First-principles data

Formula; Space group; Case; Functional; Remark; Result; expt.
orthorhombic ordered Sc₀.₇₅In₀.₂₅N; Pmmm; -1.2% biaxial strain in the (010) plane; optB88-vdW; -; calculated band-gap energy 0.8 eV; -
cubic CV; -; -; r2SCAN; -; "unit-cell parameter a 4.149 Å; crystal density 5.856 g/cc; mean distance to the closest neighbouring atom 2.074 Å; average nearest-neighbor distance around V (CN = 6) 2.074 Å"; a = 4.16 Å, density = 5.77 g/cm³ (specific gravity)
cubic LaNbO₆Sr₂; Fm3̄m; -; AM05; -; cell volume per atom 16 Å^3/atom; -
hexagonal GaPtZr; P6₃/mmc; -; PBEsol; -; E_form -1.0 eV per atom; -
orthorhombic Al₃BP₃Sb; Amm2; -; PBEsol; -; frequency of the lowest Γ-point optical mode (negative values denote imaginary frequencies) 81.33 cm-1; -
BaBiBO4; C2/m; -; M05-2X; -; calculated band-gap energy 7.2 eV; -
monoclinic Al₂InP₂Sb; Cm; -; r2SCAN+D3(BJ); doubtful: it includes the strain energy of another functional's geometry; E_form -0.4 eV per atom; -
tetragonal BaFMgP; P4/nmm; -; DSH; -; calculated band-gap energy 3.0 eV; -
ZrNbN2; Pmma; -; r2SCAN+D3(BJ); -; cell volume per atom 11 Å^3/atom; -
orthorhombic Gd₃In₃Pd₂Rh₄; Imm2; -; r2SCAN; -; E_form -0.7 eV per atom; -
cubic La₃OSn; Pm3̄m; +1.6% biaxial strain in the (001) plane; SevenNet-0 (machine-learned potential); -; frequency of the lowest Γ-point optical mode (negative values denote imaginary frequencies) 32.68 cm-1; -
monoclinic BrH₄ILiNaO₂; Pm; at 2 GPa; r2SCAN+D3(BJ); -; "frequency of the lowest Γ-point optical mode (negative values denote imaginary frequencies) 64.16 cm-1; relative permittivity ε_r (electronic contribution, averaged over directions) 2.917; polarization-averaged long-wavelength refractive index 1.708"; -
orthorhombic AlIn₃N₃Sb; Pmm2; -; r2SCAN; without LO-TO splitting; highest Γ-point phonon frequency 566 cm-1; -
LiMgPtAs; F-43m; -; PBEsol; without LO-TO splitting; highest Γ-point phonon frequency 339 cm-1; -
trigonal C₄SiTiV₂; P3m1; -; PBEsol; -; E_form 0.0 eV per atom; -
tetragonal CaIrSn; P4/nmm; -; v2-sregTM; -; electronic DOS in a window of about ±0.2 eV centered on the Fermi energy 0.482 states/eV per atom; -